Calculated properties

formula & symmetry & case & functional & E_f [eV] \\
\hline
MgCu6Si2 & No. 123 & neutral V_{Mg} defect, 36-atom cell, chemical potentials of the pure elements & DFT-PBEsol & 1.9 \\